bond scission in adsorbed SiHCH₃ yielding SiCH₃* + H* on the Ni/Si termination of NiSi(010) (Miller indices for b < a < c) was studied in optB88-vdW//rev-vdW-DF2 (remark: the same calculation in rev-vdW-DF2 missed its lab check; no saddle was found on the path), where its ΔE_max of the proposed path vs. adsorbed reactant equals 0.15 eV.